At the r²SCAN+D4, averaged at 300 K level, WS4 (C2, #5) shows an average hole effective mass of 1.69 m0.
According to RPBE against the same mixture, Ca3GaN (Pm-3m, #221) (compare: mixture) has a ΔE_RPBE vs. competing-phase mixture of 38 meV per atom.
At the r2SCAN level, CdNbO3 (I4122, #98) shows a net magnetization of 0.00 Bohr magnetons per atom.
At the PBE level, HgBr2Cl4 (P2/m, #10) shows a crystal density of 3.41 g/cm^3, a ΔE vs. competing phases of 53 meV per atom and a cohesive energy E_c of 1.52 eV/atom.
At the r2SCAN level, LuCoC2 (Amm2, #38) shows a ΔE_f of -0.37 eV/atom.
Experiment gives TiB2 (P6/mmm) a cohesive energy of 445 kcal/mol (derived from the formation enthalpy). Experiment gives TiB2 (hexagonal, P6/mmm) a density of 4.495 g/cm³. According to r2SCAN, TiB2 (I41/amd, #141) has a crystal density of 4.55 g/cm^3, a ΔE vs. competing phases of 22 meV per atom, a cohesive energy E_c of 6.78 eV/atom and a DOS at the Fermi level of 0.05 per eV per atom.
According to r2SCAN, MgTiH4 (R-3m, #166) has a minimum plasma frequency over all directions of 0.98 eV, a ħω_p (largest principal component) of 4.53 eV, a root-mean-square Fermi speed ⟨v_F²⟩^(1/2) of 4.73 10⁵ m/s, a product of bulk resistivity and electron mean free path of 17.2 10⁻¹⁶ Ω m², a resistivity times electron mean free path along the axis where the product is smallest of 11.7 10⁻¹⁶ Ω m² and a ρ_0λ along the worst transport axis of 261.0 10⁻¹⁶ Ω m².
According to r²SCAN+rVV10, Zr3PdPt2Sn3 (P3m1, #156) has a ΔE_f of -1.06 eV/atom.
According to r2SCAN, Ga3O3(BO3) (P63/m, #176) has a m*_DOS,e of 0.34 m0, a minimum directional electron effective mass of 0.33 m0, a m*_e along the heaviest axis of 0.35 m0, an energy of the next band above the CBM at the same k-point, relative to the CBM of 2.66 eV, a valence-band DOS effective mass of 9.10 m0 and a hole effective mass in the lightest direction of 4.95 m0.
At the HSE06 level, Cs2ZnBr4 (Pnma, #62) shows a calculated band gap E_g of 5.16 eV.
In experiments on CdCl2 (R-3m), the formation enthalpy is -389 kJ/mol (298 K). According to r²SCAN+rVV10, CdCl2 (Pnnm, #58) has a ΔE_f of -1.41 eV/atom.
At the r²SCAN+rVV10 level, SrAu2(SO4)4 (C2/c) shows a crystal density of 4.08 g/cm^3, a ΔE vs. competing phases of 7 meV per atom and a cohesive energy E_c of 4.32 eV/atom.
According to r²SCAN+rVV10, BiO(IO3) (P21/c, #14) has a static ε_r of 28.1.
According to an independent-particle absorption spectrum (r²SCAN+rVV10, shifted to HSE06's gap), Cs2AgI5 (Pm, #6) has a double refraction for 589 nm light of 4.443, a real part of the complex refractive index at 589 nm of 3.95 and a calculated absorption onset relative to the band gap of 0.11 eV.
At the HSE06 level, Nb3Sb2Se5 (I-43m, #217) shows a ΔE_f of -0.72 eV/atom.
According to Boltzmann equation in PET-MAD, on a structure that the potential relaxed and DFT didn't, CuScS2 (P3m1, #156) (temperature: 300) has a direction-averaged lattice thermal conductivity at 300 K from the phonon BTE with a machine-learning interatomic potential of 4.42 W/m·K, a largest principal value of the lattice thermal conductivity tensor at 300 K (machine learning interatomic potential, phonon BTE) of 4.78 W/m·K, a lowest principal lattice thermal conductivity (LTC) at 300 K from a phonon BTE calculation with a machine learning potential (MLP) of 3.70 W/m·K, a ratio of maximum to minimum directional lattice thermal conductivity at 300 K from the Boltzmann transport equation with a machine learning interatomic potential of 1.29, a MLIP-BTE average κ_lat at 300 K with no isotope scattering of 4.44 W/m·K and a mode-averaged relative phonon linewidth ⟨Γ/ω⟩ (MLFF + BTE, 300 K) of 3.0 %.
At the r²SCAN, for the best-conducting or the mean polarisation level, BaTl6 (R-3, #148) shows a lowest plasmon energy for the electric field along the most conductive direction or averaged over directions of 9.84 eV.
According to r2SCAN, Ba3Sr2Ge3 (P1, #1) has a volume of 36.0 Å^3/atom.
At the DD-r²SCANH level, KNO2 (Cm, #8) shows a difference between the lowest direct and fundamental band gaps (E_dir − E_g) in DD-r2SCANH of 0.03 eV.
At the r2SCAN level, NaMoO3 (Pnma, #62) shows a minimum plasma energy over polarizations of 5.08 eV, a fraction of incident solar radiation absorbed by a flat surface of 35 %, a plasmonic figure of merit −ε′/ε″ at 633 nm of 3.86, a reflectance R at λ = 633 nm of 78 %, a luminous transmittance in daylight (10 nm film) of 96 % and a reflectance difference between polarizations at 633 nm of 7 points.
Measurements on AgTaO3 (perovskite type) find a density of 9.244 g/cm³ (X-ray cell volume). At the HSE06 level, tetragonal AgTaO3 shows a calculated lowest direct bandgap of 3.33 eV, a crystal density of 9.17 g/cm^3 and a ΔE vs. competing phases of 11 meV per atom.
According to PBEsol, Reuss's bound at 300 K, Sc4Ru7Ge6 (Im-3m, #229) has a bulk modulus in the Reuss approximation at 300 K calculated with the PBEsol functional of 172.4 GPa.
According to r²SCAN+rVV10, alpha-GaGeTe has a mean conduction-band effective mass parallel to the layers of 0.22 m0.
According to r²SCAN+rVV10, Li2BrO2(ClO2) (Cm, #8) has a lowest optical phonon frequency at Γ of 78 cm^-1 and a highest Γ-point phonon frequency including LO–TO splitting of 914 cm^-1.
At the r²SCAN+rVV10 level, Rb2HfBr6 (I4/m, #87) shows a net magnetization of 0.00 Bohr magnetons per atom.
At the r2SCAN level, BiSb2Te (R-3m, #166) shows a width of the energy window where the principal components of Re ε differ in sign of 0.00 eV, a CIE 1976 a,b chroma of 0.00, a L* value of 98, a CIELAB a* of 0.00, a b* value of 0.00 and a minimum plasma energy over polarizations of 10.39 eV.
At the r2SCAN level, TlEr2In3O9 (P63cm, #185) (remark: 4f moments left out) shows a net magnetization of 0.00 Bohr magnetons per atom.
At the HSE06 level, CsTl(IO3)2 (R3m, #160) shows a calculated band gap E_g of 4.08 eV.
According to r2SCAN, Mo2In7C (P-3m1, #164) has a net magnetization of 0.00 Bohr magnetons per atom.
According to r2SCAN, CaSn2 (P-3m1) has a volume of 30.4 Å^3/atom.
At the r2SCAN level, Pb2NbW2O8 (Pmmm, #47) shows a net magnetization of 0.00 Bohr magnetons per atom.
According to r2SCAN, Li3TbTl4 (Im-3m, #229) (remark: 4f moments left out) has a net magnetization of 0.00 Bohr magnetons per atom.